Computed values

lanthanum oxyselenide (La2O2Se) (P-3m1) / vdW-DF-cx / net spin moment 0.00 Bohr magnetons per atom